fcc elemental iron (Fm-3m, #225) was studied in revPBE (remark: not the ground state; doubtful: it includes the strain energy of another functional's geometry), where its E − E_hcp equals 41.33 meV/atom.
4H-elemental silver (P63/mmc, #194) (initial space group P63/mmc) was studied in EAM (force field), where its E − E_hcp equals -0.20 meV/atom.
bcc thallium metal was studied in WC (remark: doubtful: it includes the strain energy of another functional's geometry), where its E − E_hcp equals 4.94 meV/atom.
Mg (Im-3m) was studied in MACE-MPA-0 (machine-learned potential), where its E − E_hcp equals 24.75 meV/atom.